Computed values

La3PS2 (space group Immm) by DFT-HSE06 (remark: without LO-TO splitting) -> highest Γ-point phonon frequency 273 cm-1
Ag2CdGeSe2S2 (space group C2) by PET-MAD-S 1.6+D3(BJ) (machine-learned potential) -> speed of sound (shear waves, polycrystal) 1.543 km s⁻¹, Debye temperature derived from elastic moduli 179.8 K
GeFBr (space group Pmn21) by rVV10 -> volume per atom 21.8 Å³/atom
BaNiSn3 (space group I4mm), biaxially strained by -2% in the (001) plane by SG4 -> near-Fermi-level density of states (DOS, window half-width ≈ 0.2 eV) 0.332 states/eV per atom, energy relative to the unstrained structure 8.466 meV/atom, mean in-plane stress σ_∥ (positive = tensile) -2.729 GPa
SnPbAuI7 (space group P1) by DFT-r2SCAN (remark: doubtful) -> average high-frequency dielectric constant 7.147, n_avg (long-wavelength limit, mean over directions) 2.673
GaAl6P3As4 (space group C2/m) by PET-OMat-S (machine-learned potential) (remark: without LO-TO splitting) -> highest Γ-point phonon frequency 301 cm-1
Ba5SrS2Se4 (space group C2/m) by BEEF-vdW -> volume per atom 35.3 Å³/atom
YTiIr2Al (space group I-4m2) by DFT-r2SCAN -> lowest zone-centre optic mode frequency (negative when imaginary) 103.9 cm-1
KNaLiAs (space group R3m) by PBEsol on HSE06 bands + SOC -> electron mobility averaged over all directions at 300 K 468.8 cm2/V·s, 300 K electron mobility parallel to the basal plane 506.5 cm2/V·s, μ_e along c at 300 K 393.3 cm2/V·s, μ_h (300 K, directional average) 22.01 cm2/V·s, hole mobility perpendicular to the c axis at 300 K 32.57 cm2/V·s, c-axis μ_p at 300 K 0.899 cm2/V·s
NaAlPH (space group P63mc), under an applied pressure of 5 GPa by DFT-PBEsol -> lowest zone-centre optic mode frequency (negative when imaginary) 102.5 cm-1, average high-frequency dielectric constant 6.245, n_avg (long-wavelength limit, mean over directions) 2.499, birefringence (n_e − n_o) -0.368
RuRh3Pt4 (space group P4/mmm) by AM05 -> volume per atom 14.4 Å³/atom
monoclinic gallium oxide, biaxially strained by -4.5% in the (001) plane by DFT-PBEsol (remark: without LO-TO splitting) -> highest Γ-point phonon frequency 746 cm-1 [expt.: unstrained Ga2O3 (β, C2/m): highest zone-centre phonon = 766.7 cm⁻¹ (298 K, Ag(10), highest Raman-active mode)]
TaRuFe4 (space group F-43m) by TM -> enthalpy of formation -0.10 eV/atom
GaB4As4Sb (space group Imm2) by DFT-HSE06 -> enthalpy of formation 0.03 eV/atom
Ba2LaFeO6 (space group Fm-3m), lattice parameters set to Ba2ScFeO6 values by DFT-HSE06 (remark: without LO-TO splitting) -> highest Γ-point phonon frequency 878 cm-1
SrZrAg2 (space group P4/mmm) by DFT-PBEsol -> enthalpy of formation -0.06 eV/atom
CdInBiTe (space group R3m), lattice parameters set to CdInSbTe values by DFT-r2SCAN -> calculated bandgap energy 0.00 eV
ordered AlSe0.5S0.5 (space group Pmn21) by DFT (LDA) -> calculated direct band gap 1.648 eV
In4NAs3 (space group P3m1), under an applied pressure of 6 GPa by TM -> near-Fermi-level density of states (DOS, window half-width ≈ 0.2 eV) 0.095 states/eV per atom
LiSc2TaO6 (space group P21/c) by DFT-PBEsol -> Hill-averaged shear modulus G_H 61.57 GPa, Hill-averaged Young's modulus 156.3 GPa, ν_H 0.269, longitudinal sound speed in the polycrystalline material 5.850 km s⁻¹, speed of sound (shear waves, polycrystal) 3.288 km s⁻¹
Ca2IrB (space group R3m) by DFT (LDA) (remark: doubtful) -> mean Fermi velocity ⟨v_F⟩ 3.702 10⁵ m/s
Na2SiN2 (space group C2/m) by PET-OMat-S (machine-learned potential) -> volume per atom 16.0 Å³/atom
Hf2N2Se (space group P63/mmc) by r²SCAN+rVV10 (remark: doubtful: it includes the strain energy of another functional's geometry) -> enthalpy of formation -2.02 eV/atom
ordered Ti0.5Zr0.5Zn (space group P4/mmm) by DFT-HSE06 -> C44 95.74 GPa, ν_H 0.284